tetragonal Co2NbSi2 (I4/mmm)
functional: LDA (VWN)
density of electronic states g(E) within roughly 0.4 eV on either side of the Fermi level: 0.607 states/eV per atom

C14 Be2Mo (P63/mmc)
functional: r2SCAN
volume: 10.4 A^3/atom

tetragonal GaAgAu2 (P4/mmm)
functional: HSE06
remark: doubtful: it includes the strain energy of another functional's geometry
formation energy: -0.09 eV atom⁻¹

orthorhombic Ga2SSe2 (Imm2)
functional: PBEsol+D3
average electron effective mass: 0.16 m0

tetragonal NiTa (P4/mmm), same cell size and shape as TaPt
functional: EAM (force field)
remark: doubtful: it relaxed to a cell whose proportions differ from the given one's by over 8%
softest optical mode frequency at q = 0 (negative if unstable): 81.89 cm^-1

tetragonal GaBiAg2Se4 (I-4)
functional: PBEsol
hole effective mass mh* harmonically averaged over directions: 0.577 m0

orthorhombic AlGaCuHf (Pmmm)
functional: HSE06
volume: 16.0 A^3/atom

monoclinic fergusonite NbLuO4, (001) biaxial strain, ε∥ = +2%, ε⊥ = 0
functional: HSE06
average distance from each atom to its closest neighbor: 1.943 Å
shortest O–neighbor distance in the first coordination shell: 1.849 Å
longest O bond length in the first coordination shell: 1.903 Å